Relaxed structures from a DFT study of N on O's site near the interface of SiO2 on the polar faces of Al0.25Ga0.75N

They can include metastable forms and reference structures, such as a clean host or a free molecule. Learned potentials proposed many of the starting structures, and made any amorphous part.

A periodic cell (Al20Ga59H6N76O72Si33, charge +3, net moment 2 μB), relaxed in r2SCAN:
266
Lattice="11.4786 0 0 -0.4415 11.4701 0 0.8757 -0.6175 24.9292" pbc="T T T"
N 8.38 7.17 0.44
N 2.258 8.772 0.536
N 9.347 4.128 0.646
N 5.326 7.931 0.587
N 4.565 11.015 0.59
N 6.184 4.852 0.721
N 3.225 5.647 0.724
N 0.098 6.405 0.669
N 1.814 0.326 0.805
N 0.978 3.331 0.822
N 10.714 9.522 0.806
N 7.706 10.287 0.804
N 10.312 1.084 0.884
N 7.174 1.859 0.851
N 4.081 2.64 0.959
Ga 7.976 5.371 1.242
Ga 10.226 7.67 1.214
Ga 3.657 0.81 1.338
Ga 11.098 4.648 1.328
Ga 1.847 6.94 1.319
Ga 7.151 8.485 1.305
Ga 4.04 9.261 1.288
Al 0.985 10.014 1.348
Ga 6.753 0.059 1.396
Al 0.533 1.594 1.431
Ga 8.969 2.361 1.391
Al 4.954 6.114 1.366
Al 9.424 10.811 1.409
Ga 5.859 3.127 1.506
Ga 2.721 3.901 1.454
N 7.991 5.416 3.218
N 10.225 7.685 3.184
N 7.102 8.45 3.234
N 4.066 9.19 3.232
N 1.052 9.944 3.222
N 6.728 0.054 3.309
N 3.675 0.807 3.282
N 0.584 1.597 3.291
N 8.935 2.369 3.326
N 11.129 4.652 3.264
N 4.961 6.192 3.252
N 1.924 6.97 3.267
N 9.393 10.753 3.278
N 5.867 3.171 3.404
N 2.763 3.954 3.366
Ga 1.897 0.295 3.904
Ga 10.28 1.083 3.924
Ga 0.981 3.39 3.948
Ga 9.351 4.174 3.919
Al 6.279 4.944 3.918
Al 3.221 5.706 3.92
Ga 0.108 6.441 3.886
Ga 8.469 7.186 3.886
Al 5.384 7.948 3.886
Al 2.334 8.719 3.907
Ga 10.722 9.463 3.873
Ga 7.621 10.238 3.927
Ga 4.53 10.992 3.947
Ga 7.176 1.849 3.976
Ga 4.082 2.615 3.958
N 1.906 0.307 5.833
N 6.292 4.945 5.806
N 3.205 5.725 5.81
N 0.153 6.423 5.848
N 8.491 7.219 5.833
N 5.384 7.996 5.782
N 2.376 8.707 5.816
N 10.739 9.48 5.81
N 10.287 1.078 5.851
N 7.164 1.809 5.899
N 4.085 2.613 5.884
N 0.962 3.41 5.872
N 9.411 4.184 5.859
N 7.594 10.278 5.871
N 4.568 10.978 5.892
Al 1.901 6.951 6.43
Al 6.74 0.06 6.493
Ga 3.669 0.811 6.495
Ga 0.581 1.591 6.478
Ga 8.955 2.366 6.458
Ga 5.87 3.157 6.492
Ga 2.753 3.926 6.458
Al 11.153 4.665 6.452
Ga 8.049 5.434 6.509
Ga 4.982 6.216 6.514
Ga 10.269 7.713 6.466
Ga 7.148 8.477 6.504
Al 4.113 9.223 6.468
Ga 1.022 9.995 6.466
Ga 9.403 10.752 6.46
N 11.169 4.644 8.334
N 1.919 6.936 8.329
N 6.748 0.083 8.385
N 3.654 0.857 8.444
N 0.629 1.549 8.414
N 8.963 2.357 8.374
N 5.848 3.198 8.44
N 2.8 3.892 8.39
N 10.258 7.744 8.415
N 4.162 9.206 8.377
N 1.045 10.058 8.429
N 9.426 10.742 8.397
N 8.018 5.42 8.459
N 5.044 6.224 8.502
N 7.12 8.459 8.464
Ga 0.111 6.44 8.932
Ga 2.367 8.734 8.935
Al 1.933 0.337 9.044
Ga 10.293 1.08 8.986
Ga 7.194 1.886 9.031
Al 4.104 2.649 8.95
Ga 1.024 3.364 9.023
Ga 9.398 4.142 9.004
Ga 3.262 5.656 9.041
Ga 7.644 10.259 9.013
Ga 4.551 11.017 9.033
Al 6.303 4.921 9.125
Ga 8.493 7.214 9.1
Ga 10.761 9.508 9.087
Al 5.413 7.987 9.161
N 4.083 2.696 10.792
N 10.3 1.104 10.895
N 9.427 4.095 10.918
N 0.164 6.466 10.863
N 2.363 8.668 10.878
N 7.692 10.275 10.93
N 1.97 0.357 10.987
N 7.259 1.9 10.982
N 1.001 3.291 10.966
N 3.21 5.696 11.036
N 4.534 11.007 11.027
N 6.31 4.903 11.076
N 8.514 7.215 11.054
N 10.822 9.549 11.127
Al 1.887 6.932 11.2
N 5.353 8.071 11.159
Ga 6.792 0.103 11.528
Ga 3.773 0.962 11.462
Ga 11.205 4.646 11.455
Ga 9.429 10.822 11.548
Al 0.558 1.532 11.555
Al 9.022 2.362 11.556
Ga 5.819 3.063 11.596
Ga 8.135 5.377 11.628
Ga 1.185 10.031 11.601
Ga 2.752 3.864 11.667
Ga 10.323 7.705 11.723
Ga 7.223 8.535 11.71
Al 3.949 9.321 11.671
Ga 4.993 6.199 11.786
O 5.126 2.049 13.083
O 2.686 9.791 13.124
O 11.767 1.015 13.199
H 2.775 3.724 13.186
O 11.378 5.107 13.219
O 6.989 -0.076 13.297
O 9.373 2.233 13.26
O 8.654 5.221 13.377
O 7.676 8.933 13.466
O 5.13 6.033 13.609
O 9.148 11.109 13.75
Si 10.35 1.161 13.961
Si 7.587 10.438 14.042
Si 10.062 5.141 14.094
H 10.127 7.461 14.441
O 3.442 7.758 14.518
Si 5.276 2.347 14.677
Si 3.114 9.323 14.669
O 6.454 3.492 14.796
Si 4.255 6.402 14.907
O 4.477 10.141 14.864
O 10.074 6.673 15.031
O 3.064 5.317 15.146
O 3.833 2.804 15.259
O 10.228 4.192 15.354
O 10.664 1.584 15.492
O 5.725 1.091 15.586
O 1.223 3.321 15.631
O 7.026 10.512 15.57
Si 2.747 3.869 15.798
Si 5.479 10.982 15.812
O 7.823 5.67 15.869
O 2.076 9.486 15.906
Si 11.159 3.046 16.027
Si 7.188 4.133 16.082
O 5.132 6.636 16.3
Si 8.941 6.757 16.316
O 8.786 8.365 16.503
O 8.241 3.103 16.738
O 11.135 9.592 16.71
O 6.021 4.352 17.189
Si 1.183 9.373 17.26
O 5.011 10.588 17.306
O 2.909 4.068 17.373
Si 9.66 9.451 17.384
O 10.742 3.152 17.597
Si 5.676 5.865 17.65
O 8.85 10.835 17.61
O 9.578 6.242 17.698
Si 9.18 3.059 18.07
O 1.309 7.963 18.106
O 1.642 10.538 18.311
O 7.039 6.397 18.438
O 4.487 5.779 18.732
Si 5.581 -0.427 18.835
Si 3.246 4.724 18.776
Si 8.675 0.127 18.929
O 8.997 1.687 18.866
Si 8.529 5.854 18.901
O 10.001 8.961 18.895
O 7.103 -0.06 19.121
O 4.655 0.874 19.111
O 8.672 4.253 19.057
O 1.987 5.605 19.287
Si 1.546 7.135 19.504
O 3.622 3.452 19.68
O 4.752 9.697 19.723
Si 1.907 -0.355 19.824
O 2.237 1.221 19.927
Si 3.728 1.886 19.995
Si 10.107 9.891 20.235
O 9.013 6.564 20.258
O 2.78 7.889 20.302
O 11.472 10.741 20.336
O 8.904 10.946 20.256
O 11.694 7.024 20.445
Si 3.586 9.22 20.698
O 2.526 10.41 20.863
Si 10.229 7.203 21.108
O 10.005 8.779 21.384
O 4.412 1.953 21.451
O 5.611 -0.338 22.128
N 4.17 8.614 22.449
Si 5.171 1.16 22.582
O 10.043 6.551 22.617
O 5.512 8.573 22.872
O 11.387 4.292 23.211
O 1.73 7.218 23.184
O 5.296 4.078 23.266
O 7.246 6.225 23.265
O 1.458 0.659 23.385
O 6.436 1.819 23.363
O 10.152 1.887 23.351
O 8.714 4.096 23.351
O 2.672 4.525 23.358
O 4.537 6.479 23.51
O 8.341 8.3 23.511
O 2.278 9.777 23.505
O 7.653 10.819 23.453
Si 8.813 6.729 23.647
O 10.224 10.261 23.603
Ga 5.913 10.522 23.64
O 4.026 0.743 23.713
Ga 6.982 3.618 23.729
Ga 1.16 5.502 23.66
Si 2.798 8.249 23.723
Ga 11.197 0.523 23.845
Si 10.153 3.439 23.758
Si 5.995 7.114 23.796
Si 4.11 4.914 23.873
Si 2.693 -0.129 23.978
Si 8.749 9.795 23.971
H 1.911 2.737 24.727
H 11.537 9.003 24.715
H 8.015 1.223 24.756
H 5.014 2.067 24.876

A periodic cell (Al20Ga59H6N76O72Si33, charge +1, net moment 2 μB), relaxed in r2SCAN:
266
Lattice="11.4786 0 0 -0.4415 11.4701 0 0.8757 -0.6175 24.9292" pbc="T T T"
N 8.462 7.163 0.476
N 2.285 8.796 0.523
N 4.606 11.03 0.603
N 9.389 4.132 0.674
N 6.227 4.865 0.741
N 3.275 5.679 0.732
N 0.142 6.417 0.701
N 5.391 7.913 0.667
N 1.86 0.364 0.847
N 1.021 3.356 0.842
N 10.754 9.54 0.837
N 7.765 10.298 0.836
N 10.357 1.101 0.916
N 7.211 1.874 0.864
N 4.125 2.663 0.965
Ga 10.272 7.686 1.235
Ga 3.724 0.821 1.333
Ga 11.137 4.663 1.345
Ga 8.017 5.382 1.256
Ga 1.897 6.972 1.316
Ga 7.201 8.489 1.316
Ga 4.092 9.274 1.271
Al 1.033 10.038 1.347
Ga 6.783 0.064 1.376
Ga 9.002 2.367 1.406
Ga 2.771 3.932 1.446
Al 5.005 6.14 1.383
Al 9.469 10.827 1.437
Al 0.576 1.62 1.455
Ga 5.902 3.144 1.51
N 8.026 5.429 3.238
N 10.264 7.7 3.208
N 4.098 9.203 3.242
N 1.091 9.962 3.23
N 6.764 0.067 3.311
N 3.713 0.829 3.293
N 0.618 1.618 3.315
N 8.967 2.383 3.345
N 11.162 4.667 3.283
N 4.997 6.198 3.278
N 1.961 6.987 3.276
N 7.145 8.463 3.256
N 9.433 10.771 3.306
N 5.902 3.185 3.416
N 2.798 3.973 3.37
Ga 1.938 0.313 3.905
Ga 10.315 1.101 3.938
Ga 9.383 4.188 3.931
Al 6.313 4.955 3.93
Al 3.256 5.722 3.927
Ga 0.147 6.457 3.893
Ga 8.505 7.2 3.9
Al 5.418 7.963 3.888
Al 2.372 8.736 3.91
Ga 10.764 9.479 3.883
Ga 7.653 10.252 3.93
Ga 4.565 11.003 3.942
Ga 7.205 1.856 3.98
Ga 4.116 2.632 3.961
Ga 1.02 3.41 3.958
N 1.934 0.324 5.838
N 6.322 4.958 5.821
N 3.23 5.739 5.821
N 8.519 7.23 5.848
N 5.411 8.009 5.79
N 2.401 8.721 5.823
N 10.769 9.495 5.821
N 10.315 1.095 5.867
N 7.189 1.822 5.909
N 4.111 2.632 5.893
N 0.989 3.427 5.883
N 9.438 4.198 5.873
N 0.18 6.434 5.856
N 7.619 10.292 5.879
N 4.595 10.991 5.896
Al 1.924 6.964 6.437
Al 6.764 0.072 6.497
Ga 3.696 0.826 6.497
Ga 0.61 1.607 6.488
Ga 8.979 2.382 6.468
Ga 5.896 3.172 6.501
Ga 2.777 3.942 6.469
Al 11.178 4.68 6.465
Ga 8.077 5.447 6.527
Ga 5.008 6.229 6.521
Ga 10.298 7.726 6.473
Ga 7.174 8.489 6.511
Al 4.139 9.237 6.47
Ga 1.052 10.014 6.472
Ga 9.428 10.766 6.463
N 11.185 4.656 8.346
N 1.931 6.947 8.332
N 6.763 0.094 8.388
N 3.674 0.873 8.446
N 0.651 1.565 8.425
N 8.981 2.373 8.383
N 2.812 3.906 8.4
N 10.279 7.759 8.414
N 4.179 9.219 8.379
N 1.069 10.079 8.431
N 9.442 10.756 8.394
N 5.868 3.215 8.451
N 8.039 5.431 8.475
N 5.062 6.233 8.51
N 7.136 8.468 8.47
Ga 2.381 8.744 8.935
Ga 10.311 1.091 8.989
Ga 7.212 1.897 9.035
Al 4.119 2.665 8.954
Ga 1.034 3.381 9.049
Ga 9.42 4.154 9.034
Ga 3.275 5.672 9.049
Ga 0.121 6.452 8.954
Ga 7.663 10.27 9.014
Ga 4.565 11.03 9.04
Al 1.958 0.356 9.058
Al 6.325 4.939 9.146
Ga 8.519 7.228 9.114
Ga 10.78 9.525 9.089
Al 5.426 7.996 9.165
N 4.092 2.719 10.79
N 10.309 1.11 10.891
N 9.44 4.095 10.944
N 0.158 6.481 10.873
N 2.366 8.674 10.871
N 7.701 10.282 10.928
N 1.995 0.378 11.003
N 7.264 1.907 10.98
N 1.001 3.302 10.991
N 3.209 5.712 11.034
N 4.54 11.015 11.029
N 6.326 4.924 11.104
N 8.543 7.235 11.051
N 10.834 9.569 11.084
Al 1.878 6.941 11.211
N 5.351 8.072 11.154
Ga 6.802 0.106 11.529
Ga 3.804 0.99 11.502
Ga 11.207 4.665 11.531
Ga 9.442 10.823 11.549
Al 0.56 1.535 11.569
Al 9.028 2.359 11.57
Ga 5.831 3.077 11.586
Ga 1.183 10.042 11.588
Ga 2.755 3.881 11.671
Ga 8.171 5.402 11.676
Ga 7.228 8.53 11.693
Al 3.95 9.327 11.668
Ga 4.986 6.207 11.806
Ga 10.335 7.731 11.752
O 5.107 1.997 13.042
O 2.679 9.757 13.114
O 11.738 0.965 13.192
H 2.802 3.767 13.19
O 6.972 -0.078 13.298
O 9.32 2.127 13.263
O 11.425 5.149 13.264
H 10.548 7.851 13.265
O 8.727 5.286 13.388
O 7.566 8.902 13.458
O 5.014 6.035 13.633
O 9.124 11.031 13.735
Si 10.319 1.086 13.968
Si 7.545 10.399 14.034
Si 10.12 5.252 14.192
Si 5.25 2.307 14.643
O 3.316 7.719 14.618
Si 3.039 9.299 14.68
O 6.424 3.451 14.766
O 4.427 10.081 14.879
Si 4.171 6.373 14.963
O 3.78 2.742 15.165
O 10.18 4.005 15.213
O 10.146 6.559 15.19
O 3.021 5.255 15.254
O 10.65 1.464 15.505
O 5.679 1.052 15.552
O 6.973 10.476 15.557
O 1.187 3.242 15.66
Si 2.715 3.766 15.816
O 1.942 9.559 15.844
Si 5.43 10.947 15.806
O 7.791 5.611 15.909
Si 11.102 2.964 16
Si 7.159 4.095 16.069
O 5.078 6.608 16.33
Si 8.991 6.686 16.294
O 8.678 8.284 16.526
O 8.169 3.027 16.745
O 10.964 9.667 16.654
O 5.955 4.289 17.147
Si 1.007 9.406 17.171
O 4.945 10.605 17.302
O 2.971 3.803 17.394
Si 9.513 9.409 17.355
O 10.671 3.099 17.57
O 8.658 10.765 17.63
Si 5.615 5.787 17.658
O 9.502 6.209 17.76
O 1.114 7.952 17.94
Si 9.117 2.998 18.071
O 1.47 10.544 18.256
O 6.939 6.301 18.5
Si 3.152 4.63 18.743
O 4.4 5.669 18.713
Si 5.439 -0.39 18.831
O 8.96 1.619 18.878
Si 8.452 5.798 18.924
O 9.923 8.936 18.86
Si 8.531 0.079 18.951
O 1.843 5.55 19.011
O 4.507 0.917 19.068
O 8.612 4.188 19.067
O 6.949 0.007 19.155
Si 1.396 7.072 19.292
O 4.549 9.748 19.688
Si 1.725 -0.352 19.772
O 3.433 3.458 19.809
O 2.13 1.197 19.964
Si 3.616 1.876 20.047
O 2.661 7.816 20.023
Si 9.985 9.857 20.202
O 8.925 6.508 20.296
O 11.61 6.934 20.316
O 8.704 10.821 20.267
O 11.258 10.846 20.25
Si 3.357 9.153 20.569
O 2.259 10.298 20.793
Si 10.193 7.146 21.071
O 10.027 8.734 21.346
O 4.381 1.882 21.465
O 5.689 -0.331 22.133
N 3.781 8.612 22.24
Si 5.23 1.143 22.591
O 10.094 6.49 22.589
O 5.937 8.604 23.105
O 1.643 7.263 23.239
O 6.46 1.891 23.341
O 5.34 4.154 23.252
O 11.454 4.263 23.256
O 1.521 0.763 23.45
O 10.189 1.889 23.375
O 8.767 4.094 23.374
O 2.73 4.624 23.355
O 7.344 6.23 23.368
O 4.61 6.57 23.54
O 7.726 10.862 23.54
O 8.581 8.306 23.552
O 2.203 9.822 23.584
O 10.307 10.296 23.615
Ga 5.987 10.365 23.579
O 4.096 0.724 23.745
Ga 7.014 3.673 23.727
Ga 1.182 5.523 23.687
Si 8.908 6.724 23.67
Si 2.764 8.29 23.697
Si 10.194 3.437 23.786
Si 6.098 7.196 23.834
Ga 11.256 0.549 23.871
Si 4.173 5.011 23.868
Si 2.733 -0.083 24.022
Si 8.832 9.822 23.997
H 1.937 2.744 24.746
H 11.571 9.023 24.746
H 8.046 1.229 24.768
H 5.073 2.085 24.881

A periodic cell (Al20Ga59H6N76O72Si33, charge +4, net moment 1 μB), relaxed in r2SCAN:
266
Lattice="11.4786 0 0 -0.4415 11.4701 0 0.8757 -0.6175 24.9292" pbc="T T T"
N 8.38 7.169 0.445
N 2.256 8.772 0.539
N 5.325 7.931 0.59
N 4.564 11.016 0.59
N 9.347 4.129 0.652
N 6.183 4.852 0.725
N 3.224 5.648 0.728
N 0.098 6.406 0.674
N 1.813 0.325 0.808
N 0.977 3.332 0.825
N 10.713 9.521 0.813
N 7.705 10.287 0.81
N 10.311 1.084 0.888
N 7.174 1.859 0.853
N 4.08 2.641 0.961
Ga 7.975 5.37 1.24
Ga 10.225 7.669 1.213
Ga 3.657 0.811 1.333
Ga 11.098 4.648 1.328
Ga 1.847 6.941 1.318
Ga 7.15 8.484 1.303
Ga 4.039 9.262 1.284
Al 0.985 10.014 1.348
Ga 6.752 0.059 1.393
Al 0.532 1.594 1.429
Ga 8.969 2.36 1.389
Al 4.953 6.115 1.365
Al 9.424 10.811 1.409
Ga 5.858 3.127 1.504
Ga 2.721 3.901 1.452
N 7.991 5.417 3.223
N 10.225 7.685 3.192
N 7.102 8.45 3.238
N 4.065 9.191 3.232
N 1.051 9.945 3.227
N 6.727 0.055 3.31
N 3.674 0.808 3.283
N 0.584 1.597 3.293
N 8.935 2.369 3.329
N 11.129 4.653 3.27
N 4.96 6.192 3.254
N 1.922 6.97 3.273
N 9.394 10.754 3.284
N 5.866 3.17 3.406
N 2.763 3.953 3.368
Ga 1.897 0.297 3.899
Ga 10.281 1.085 3.919
Ga 0.982 3.389 3.943
Ga 9.35 4.173 3.913
Al 6.278 4.943 3.912
Al 3.221 5.704 3.916
Ga 0.108 6.441 3.883
Ga 8.468 7.186 3.883
Al 5.382 7.948 3.88
Al 2.335 8.72 3.902
Ga 10.722 9.463 3.87
Ga 7.62 10.239 3.919
Ga 4.529 10.993 3.942
Ga 7.176 1.849 3.972
Ga 4.082 2.614 3.953
N 1.906 0.31 5.835
N 6.291 4.943 5.806
N 3.206 5.723 5.812
N 8.49 7.218 5.843
N 5.381 7.997 5.78
N 2.376 8.71 5.818
N 10.738 9.481 5.819
N 10.288 1.081 5.855
N 7.164 1.81 5.902
N 4.084 2.614 5.885
N 0.963 3.408 5.873
N 9.411 4.182 5.86
N 0.152 6.423 5.862
N 7.593 10.281 5.871
N 4.568 10.979 5.893
Al 11.152 4.658 6.443
Al 1.908 6.953 6.42
Ga 9.398 10.758 6.447
Al 6.738 0.062 6.488
Ga 3.67 0.812 6.49
Ga 0.582 1.592 6.477
Ga 8.954 2.366 6.455
Ga 5.868 3.155 6.485
Ga 2.752 3.924 6.452
Ga 8.047 5.426 6.495
Ga 4.983 6.215 6.504
Ga 10.267 7.714 6.457
Ga 7.141 8.482 6.488
Al 4.114 9.227 6.462
Ga 1.027 10 6.453
N 11.168 4.636 8.334
N 1.93 6.94 8.329
N 6.748 0.083 8.386
N 3.655 0.857 8.444
N 0.63 1.551 8.423
N 8.964 2.36 8.38
N 5.846 3.195 8.44
N 2.797 3.89 8.392
N 10.257 7.745 8.443
N 4.161 9.21 8.376
N 1.049 10.066 8.431
N 9.422 10.75 8.395
N 8.014 5.409 8.456
N 5.048 6.224 8.499
N 7.11 8.465 8.457
Al 4.103 2.646 8.947
Ga 0.135 6.423 8.875
Ga 2.372 8.743 8.93
Al 1.94 0.345 9.048
Ga 10.294 1.085 8.986
Ga 7.192 1.887 9.028
Ga 1.025 3.362 9.029
Ga 9.399 4.14 9.007
Ga 3.272 5.648 9.03
Ga 8.453 7.202 9.045
Ga 10.769 9.541 9.035
Ga 7.641 10.263 9.009
Ga 4.551 11.021 9.031
Al 6.297 4.915 9.119
Al 5.405 7.987 9.152
N 4.08 2.698 10.791
N 0.18 6.472 10.835
N 10.305 1.091 10.898
N 9.433 4.098 10.932
N 2.367 8.676 10.877
N 7.696 10.27 10.927
N 1.972 0.361 10.995
N 7.261 1.902 10.983
N 0.993 3.303 10.986
N 3.213 5.692 11.028
N 8.498 7.207 11.039
N 4.535 11.008 11.03
N 6.308 4.903 11.075
Al 1.912 6.94 11.175
N 5.355 8.067 11.157
N 10.826 9.534 11.181
Ga 10.297 7.707 11.292
Ga 6.792 0.104 11.526
Ga 3.783 0.969 11.484
Ga 11.204 4.651 11.48
Al 0.558 1.53 11.562
Al 9.024 2.352 11.557
Ga 5.815 3.058 11.595
Ga 8.122 5.356 11.636
Ga 1.212 10.042 11.63
Ga 9.415 10.826 11.582
Ga 2.758 3.864 11.671
Ga 7.205 8.549 11.713
Al 3.958 9.323 11.669
Ga 4.991 6.196 11.789
O 5.107 2.033 13.077
O 2.661 9.801 13.126
O 11.767 0.999 13.2
H 2.771 3.738 13.191
O 11.34 5.316 13.199
O 6.99 -0.085 13.292
O 9.379 2.223 13.257
O 8.638 5.274 13.385
O 7.68 8.926 13.458
O 5.12 6.029 13.608
O 9.146 11.097 13.737
Si 10.35 1.15 13.965
Si 7.58 10.427 14.045
Si 10.042 5.186 14.1
O 3.42 7.756 14.485
Si 5.269 2.341 14.674
Si 3.104 9.321 14.671
O 6.451 3.486 14.773
Si 4.237 6.404 14.901
O 4.471 10.134 14.851
O 3.043 5.32 15.137
O 10.044 6.689 15.074
H 10.883 7.15 15.22
O 3.836 2.814 15.262
O 10.248 4.141 15.265
O 10.666 1.557 15.498
O 5.719 1.084 15.577
O 1.224 3.307 15.614
O 7.016 10.504 15.568
Si 2.741 3.87 15.8
O 7.812 5.687 15.835
Si 5.467 10.974 15.813
O 2.069 9.466 15.91
Si 11.161 3.028 16.011
Si 7.173 4.146 16.059
O 5.108 6.652 16.291
Si 8.882 6.783 16.347
O 8.736 8.383 16.541
O 8.241 3.136 16.715
O 11.127 9.505 16.679
O 6.003 4.368 17.156
Si 1.176 9.349 17.269
O 4.986 10.579 17.299
O 2.877 4.09 17.371
Si 9.657 9.454 17.392
O 10.729 3.18 17.571
Si 5.655 5.874 17.64
O 8.885 10.859 17.595
O 9.553 6.253 17.705
Si 9.169 3.078 18.055
O 1.316 7.933 18.101
O 1.596 10.524 18.314
O 7.026 6.402 18.419
O 4.472 5.783 18.725
Si 5.583 -0.44 18.831
O 8.983 1.701 18.839
Si 3.236 4.721 18.784
Si 8.682 0.138 18.912
Si 8.509 5.86 18.914
O 10.021 8.985 18.901
O 7.114 -0.085 19.08
O 4.669 0.866 19.116
O 8.657 4.26 19.055
O 1.982 5.594 19.319
Si 1.542 7.127 19.52
O 3.639 3.441 19.658
O 4.757 9.687 19.72
Si 1.9 -0.355 19.832
O 2.242 1.218 19.908
Si 3.734 1.878 19.991
O 9.35 -0.499 20.245
Si 10.107 9.909 20.249
O 8.993 6.576 20.264
O 2.774 7.891 20.306
O 11.678 7.035 20.443
O 11.473 10.751 20.373
Si 3.589 9.218 20.7
O 2.533 10.412 20.855
Si 10.216 7.212 21.113
O 9.983 8.788 21.388
O 4.402 1.951 21.453
O 5.613 -0.335 22.123
N 4.169 8.615 22.45
Si 5.169 1.161 22.582
O 10.037 6.554 22.617
O 5.511 8.574 22.872
O 11.385 4.293 23.216
O 1.728 7.217 23.186
O 5.295 4.081 23.268
O 7.242 6.222 23.267
O 1.458 0.662 23.391
O 6.432 1.821 23.365
O 10.147 1.886 23.359
O 8.713 4.102 23.359
O 2.671 4.524 23.363
O 4.533 6.483 23.515
O 8.336 8.297 23.52
O 2.275 9.775 23.506
O 7.654 10.819 23.458
Si 8.809 6.726 23.649
O 10.226 10.258 23.612
Ga 5.913 10.524 23.636
O 4.029 0.737 23.716
Ga 6.981 3.619 23.728
Ga 1.159 5.502 23.661
Si 2.797 8.248 23.723
Ga 11.196 0.523 23.845
Si 10.152 3.44 23.761
Si 5.994 7.116 23.796
Si 4.108 4.916 23.875
Si 2.693 -0.131 23.979
Si 8.748 9.793 23.975
H 1.908 2.738 24.73
H 11.536 9.003 24.721
H 8.016 1.224 24.758
H 5.016 2.068 24.877
